{"compound": "bare (0001)-oriented Ru", "system": "band of the antisymmetric C-H stretch of CH2 bonded to C and three Ru (one mode per cell) at the reacting site after the step ZnEt* → Zn* + Et* (earlier: ZnEt2 dissociates at its bond to Et), 1.0 nm² supercell", "method": "rev-vdW-DF2", "remark": "the product may have lower forms", "average bond length for the stretching mode [Å]": 1.163}
{"compound": "monoclinic HfO2", "space_group": "P21/c", "system": "interstitial Ni, in its lowest form at each charge", "method": "HSE06", "remark": "not checked against measurements", "P_min (q = 0), lowest principal value of the elastic dipole tensor P_ij (P > 0 for expansion) [eV]": 3.2, "intermediate principal elastic dipole component, charge 0 (sign convention: positive = expansive) [eV]": 4.9, "maximum eigenvalue of the elastic dipole tensor P_ij for q = 0 (positive = expansive) [eV]": 13.2}
{"compound": "4H-SiC(11-20) with all other surface sites terminated by H", "system": "reaction CH3* + H* → CH2* + H2(g) (elimination from an adsorbed fragment; the group's H leaves with the other site's H) at two bonded surface atoms (Si-CH3 and C-H), 1.07 nm² surface cell", "method": "RPBE//r2SCAN+rVV10", "remark": "not checked against measurements; the path's product lies well above the lowest", "reverse activation energy relative to the adsorbed products [eV]": 0.47}
{"compound": "plasma-free ALD of Pt metal on Pt(111) by successive pulses of Pt(CH3)2(CO)2, O3 and H2", "system": "doses: 10 Pa for 2 s then 100 Pa for 10 s then 100 Pa for 10 s, with 5 s purges", "method": "a mean-field microkinetic model on rev-vdW-DF2 (worse than guessing on published processes)", "remark": "this model missed its lab check; the model has no sink for the precursor's carbon, so any that stays limits growth; saturation is unsure, as dense layers rebuild the surface; the precursor may go on decomposing, so the real window may end far lower; the film may be impure", "lowest deposition temperature within the ALD window, scanned from 50 to 400 °C [°C]": 50}
{"compound": "reaction AlI3* → AlI2* + I* on Al-terminated γ-TiAl(110) precovered with 8.8 CH3 per nm²", "system": "1.37 nm² surface supercell", "method": "optB88-vdW//rev-vdW-DF2", "remark": "the same calculation in rev-vdW-DF2 missed its lab check on clean surfaces' barriers; the surface itself rearranges; an adsorbed state may be short-lived; it may split as it lands; the layer has a lower arrangement that the search missed; the barrier may be too high, as the path starts above the reactants' lowest state; the saddle has no imaginary mode on a rigid slab; the search may have missed a lower arrangement of the layer; may include a further rebuilding of the surface; the layer is metastable", "activation energy from the adsorbed reactant [eV]": 0.81}
{"compound": "β-Si3N4(0001) with respective NH2 and NH surface densities of 6.0 and 6.0 nm⁻²", "system": "reaction N-H* + Ge(NMe2)4 → N-Ge(NMe2)3* + HNMe2 (first ligand exchange), 1.50 nm² surface cell", "method": "r2SCAN+rVV10", "zero-point vibrational energy (ZPVE) correction to the barrier from the adsorbed state [eV]": -0.01, "zero-point energy of the transition state relative to that of the isolated reactants [eV]": 0.01, "vibrational zero-point contribution to the adsorption energy ΔE_ads in the pre-reaction complex [eV]": 0.02, "ZPE(separated products) − ZPE(separated reactants) [eV]": -0.01}
{"compound": "otherwise hydrogen-terminated Si(110) surface", "system": "band of the bend of SiH bonded to three Si (4 modes per cell) at the reacting site after the step H2O(g) → OH* + H* (at two bonded surface atoms (bare Si and bare Si)), 1.3 nm² supercell", "method": "rev-vdW-DF2", "remark": "the product may have lower forms", "intensity-weighted band center in the harmonic approximation [cm^-1]": 614}
{"compound": "wurtzite GaN", "system": "indium-on-gallium substitution paired with a magnesium-on-gallium substitution, charge -1, atom: Mg with 4 N at 2.02 to 2.04 Å, part of the defect", "method": "r2SCAN", "Mg Bader charge q (ground state) [e]": 1.62}
{"compound": "amorphous In2O3", "system": "O atom (bonded to 3 In; 3.04 Å from the defect) at an O vacancy with one H 3.8 Å away (charge -1; as H on metal; the missing O was bonded to 3 In; the metals nearest to the vacant site are In at 1.8 Å, In at 1.9 Å, In at 2.2 Å, In at 3.5 Å and In at 3.5 Å)", "method": "HSE06 on r2SCAN geometries", "remark": "such values missed their lab check; a learned potential made the glass; it may ionize in a larger cell; metals trap two of the electrons, and in HSE06 such forms are almost never as stable as charge +1", "NQCC C_Q for ¹⁷O [MHz]": 5.63}
{"compound": "Mg at the Σ11 (113)[1-10] symmetric tilt grain boundary in bcc Mo", "system": "one solute atom per 0.99 nm²", "method": "RPBE", "remark": "only its sign in r2SCAN was checked against measurements", "Rice-Wang ΔW_sep per solute, most favorable free-surface site on either side of the fracture (< 0 embrittling) [eV]": -0.66}
{"compound": "alpha-quartz SiO2", "space_group": "#154", "system": "phosphorus-on-silicon substitution paired with a silicon vacancy defect, M_tot = 1 μ_B at q = 0, M_tot = 0 μ_B at q = -1, metastable state at q = -1", "method": "DD-r2SCAN", "remark": "other motions may carry the capture; one vibration describes it poorly; such barriers missed their lab check, and real ones can be far lower", "Marcus barrier for conduction-band electron capture by the 0 charge state [eV]": 0.44}
{"compound": "nitrogen substituting for oxygen in amorphous gallium zinc oxide with Ga:Zn = 1:5", "system": "site-averaged value", "method": "r2SCAN", "remark": "a learned potential made the glass; not checked against measurements, and a related check on crystals missed", "energy of the oxygen vacancy filling reaction with half a molecule of N2 (defect charge +2 unfilled and -1 filled, Fermi level at the conduction band minimum, negative if favoured) [eV]": 0.00}